Computed values

compound & symmetry & system & method & EA [eV] \\
\hline
In$_{2}$GaAl$_{2}$As$_{5}$(100) & C2, #5 & thickness t = 13.9 Å & optB88-vdW & 3.62 \\
AgP$_{3}$O$_{8}$(110) & C2/m, #12 & thickness t = 12.3 Å & DFT-PBEsol & 4.03 \\